AlSb (F-43m) by DFT (r2SCAN) → ΔH_f -0.27 eV/atom [experiment: formation enthalpy = -0.26 eV/atom]
HgSiN2 (Pna21, no. 33) by AMSET without the carriers' screening of phonons (r2SCAN's bands fitted to HSE06's, with spin-orbit coupling) → fraction of electron scattering due to polar phonons in the pure crystal at 900 K 99 %, thermoelectric power factor (PF) anisotropy ratio, best/worst axis, with electron doping optimised for the best axis (AMSET, T = 900 K) 1.7, maximum n-type power factor along the best axis at 900 K (AMSET) 4.7 μW/(cm K²), electrical conductivity at an electron concentration of 10¹⁹ cm⁻³ and 900 K (AMSET) 26 S/cm, AMSET-calculated mobility at 900 K for an electron concentration of 10¹⁹ cm⁻³ 16 cm² V⁻¹ s⁻¹
Na4GeO4 (P-1, no. 2) by Boltzmann equation in r2SCAN → coherence fraction κ_C/(κ_P + κ_C) at 300 K from r2SCAN BTE calculations 16.12 %, κ_ph anisotropy ratio (max/min, 300 K, r2SCAN-BTE) 1.19, lattice thermal conductivity along the least conductive direction at 300 K (BTE, r2SCAN) 3.14 W/(m K), ⟨Γ/ω⟩ (phonon BTE, r2SCAN, 300 K) 3.01 %, orientationally averaged κ_lat at 300 K from r2SCAN 3.41 W/(m K)
TaCr2 (Fd-3m, no. 227) by r2SCAN+rVV10 → ρ_calc 11.64 g/cm^3, energy above the convex hull of competing phases 44 meV atom⁻¹, atomization energy per atom 5.24 eV/atom, DOS at E_F 0.81 per eV per atom [experiment: TaCr2 (phase not stated): density = 11.23 g/cm³ (X-ray density)]